The (101) surface of Cu2Ga2Te3Se (C2) was studied in r²SCAN, where its surface energy per unit area equals 0.40 J m-2.
Within r²SCAN, Ga$_{4}$MnO$_{8}$ (2 0 -1) (C2/m) is found to have a surface energy per unit area of 0.88 J m-2.